Simulation summary

We ran rev-vdW-DF2 on 3C-SiC and found that its longitudinal sound speed cl is 12.1 km s⁻¹, its transverse speed of sound is 7.68 km s⁻¹ and its θ_Debye is 1139 K. As measured, SiC (F-43m) has a longitudinal speed of sound of 11.2 km/s (cubic) and a Debye temperature of 1200 K (3C, quoted as acoustic-phonon Debye temperature, approximate). As measured, SiC (phase not stated) has a transverse speed of sound of 7750 m/s (ceramic, ultrasonic pulse-echo).